First-principles data

Formula; Space group; Case; Method; Remark; Result; expt.
CoMn₃Ta₂; R-3m; -; DFT (r2SCAN); -; "anisotropy field μ0H_A (self-consistent r2SCAN) 23.3 T; κ (magnetic hardness, r2SCAN, self-consistent) 3.32; self-consistent r2SCAN energy-product limit 223 kJ/m³; magnetic polarization (J = μ_0M) from r2SCAN 1.06 T"; -
ScF₃; Pm-3m; -; DFT (r2SCAN); -; magnetic moment 0.00 Bohr magnetons per atom; -
In3SbS4; Pmn21; -; r2SCAN+rVV10; -; "density 4.83 g/cm³; formation energy ΔEcp relative to the most competing phases 24 meV/atom; atomisation energy per atom 3.52 eV atom⁻¹"; -
AlRuMnV; F-43m; double counting: fixed, bands: r2scan, kelvin: 600; r2SCAN+DMFT at 600 K with a fixed double counting, paramagnetic; -; "DMFT-calculated electronic gap of the paramagnet 0.0 eV; largest long-lived local moment of the paramagnet along a single axis from dynamical mean-field theory 0.75 μB; largest equal-time local moment ⟨m_z²⟩^(1/2) from dynamical mean-field theory (DMFT) 2.05 μB"; -
Al₃C₂; P-3m1; -; PET-MAD, harmonic, on a structure that the potential relaxed and DFT didn't; -; "lowest Γ-point optical phonon frequency from a machine-learned potential (negative if imaginary) 16 1/cm; MLIP highest zone-center phonon frequency without the non-analytical correction 878 1/cm; lowest vibrational wavenumber among modes that double the unit cell (machine-learned force field, negative when imaginary) -92 1/cm; frequency of the most unstable phonon mode with a machine-learned interatomic potential (negative, or 0 if all modes are stable) -92 1/cm; highest phonon wavenumber calculated with a machine-learning force field 878 1/cm"; -
Pd₅CaC₃; P2₁/c; -; DFT (r2SCAN); the magnetic order is undecided; magnetic moment 0.08 Bohr magnetons per atom; -
Fe₂BiSbO₆; Cmc2₁; -; DFT (r2SCAN); -; calculated min. direct gap 1.87 eV; -
Mg4InPSe4; Pmn21; -; r2SCAN+rVV10; -; enthalpy of formation -1.22 eV atom⁻¹; -
NbK₄B₃N₆; Im-3m; -; DFT (r2SCAN); -; magnetic moment 0.00 Bohr magnetons per atom; -
Sn₂Zn₂As₃P; Pc; -; r2SCAN+rVV10; -; "density 5.34 g/cm³; formation energy ΔEcp relative to the most competing phases 12 meV/atom; atomisation energy per atom 3.12 eV atom⁻¹"; -
TaSn₂Tl₂O₅; P4mm; -; DFT (r2SCAN); -; magnetic moment 0.00 Bohr magnetons per atom; -
Fe₂(S₂)(SO₄)₂·22H₂O; P-1; -; r2SCAN+rVV10; -; "density 1.84 g/cm³; formation energy ΔEcp relative to the most competing phases 27 meV/atom; atomisation energy per atom 3.72 eV atom⁻¹"; -
AuIrO4; P2/m; -; DFT (r2SCAN); the magnetic order is undecided; "site magnetic moment (max.) 0.16 μB; saturation magnetic polarisation Js 0.00 T; spin polarization ratio at the Fermi energy (absolute value) 0.00 %; energy of the lowest non-ferromagnetic order relative to the ferromagnetic state -4 meV per magnetic atom"; -
HfSbPS₆; P2₁; -; r2SCAN+rVV10; -; "density 3.86 g/cm³; formation energy ΔEcp relative to the most competing phases 27 meV/atom; atomisation energy per atom 4.29 eV atom⁻¹"; -
SrO; P63/mmc; no spin; DFT (r2SCAN); -; "density 4.24 g/cm³; atomisation energy per atom 5.21 eV atom⁻¹"; "SrO (Fm-3m): cohesive energy 247 kcal/mol (298 K); SrO (rock salt, Fm-3m): density 4.99 g/cm³ (300 K, X-ray density)"
Ga₄O₅; R-3m; -; DFT (r2SCAN); -; "density 5.68 g/cm³; formation energy ΔEcp relative to the most competing phases 181 meV/atom; atomisation energy per atom 4.61 eV atom⁻¹"; -
MgMnB4; P6/mmm; -; DFT (r2SCAN); -; bulk modulus 164 GPa; -
GaRhNiMn₄Si; Pmm2; -; DFT (LDA); -; spin-spiral twist rate from the generalised Bloch theorem 199 ° per nm; -
Li7O2; P21/m; -; DFT (r2SCAN); -; "density 1.21 g/cm³; formation energy ΔEcp relative to the most competing phases 78 meV/atom; atomisation energy per atom 3.10 eV atom⁻¹; N(EF) 0.17 per eV per atom"; -
Au₅AgSe₃; P-1; -; r2SCAN+rVV10; -; magnetic moment 0.00 Bohr magnetons per atom; -
Ni2Pd3Au; Pmma; -; DFT (r2SCAN); -; "shear modulus G 57 GPa; Young's modulus 155 GPa"; -
ZrNi₃O₅; Pca2₁; -; r2SCAN+U; -; enthalpy of formation -2.06 eV atom⁻¹; -
Mo₃VNa₂K₂O₁₂; Fmmm; -; DFT (r2SCAN); -; enthalpy of formation -2.26 eV atom⁻¹; -
AlB4O6N; F-43m; -; DFT (r2SCAN); -; "shear modulus G 209 GPa; Young's modulus 501 GPa"; -